Simulation summary

| formula | space group | case | method | remark | result |
|---|---|---|---|---|---|
| Co7IrNi2(100) surface | #12 | 6.2 Å thick layer | HISS | - | net spin moment 1.65 μB per atom |
| AlGa3La3 | #2 | - | HSE06 hybrid DFT | - | density of states within about 0.4 eV of the Fermi energy 0.547 states/eV per atom |
| CSi3Sn | #44 | - | DFT (PBEsol) | - | density of states within about 0.2 eV of the Fermi energy 0.139 states/eV per atom; G_VRH 53.87 GPa; aggregate Young's modulus Y (VRH) 137.8 GPa; Poisson's ratio (Voigt–Reuss–Hill average) 0.279; Vickers hardness predicted by an empirical model 8.134 GPa; v_L (polycrystal) 6.687 km/s |
| Ge3Sc4 | #220 | Si(Ge) defect, 1 of 12 replaced | DFT (PBEsol) | doubtful: the average over energy may be far from the value at the Fermi level itself, and can even change the other way | density of states within about 0.4 eV of the Fermi energy 0.515 states/eV per atom |
| CScTeY | #186 | Vac(Te)^{×} defect, simulation box of 32 atoms | r2SCAN meta-GGA | - | mean radial displacement of the defect's first coordination shell (positive outward) 0.055 angstrom; maximum atomic displacement in the host lattice 0.071 angstrom |
| CaO5Se2(001) surface | #15 | 5.4 Å thick layer | r2SCAN meta-GGA | - | calculated direct gap E_g,dir 4.236 eV |
| Pd2Sr2Zn3 | #12 | - | r2SCAN meta-GGA | - | density of states within about 0.4 eV of the Fermi energy 0.412 states/eV per atom |
| AlCoNb(010) surface | #62 | 7.7 Å thick layer | HSE06 hybrid DFT | doubtful: it includes the strain energy of another functional's geometry | surface energy σ 2.23 J/m² |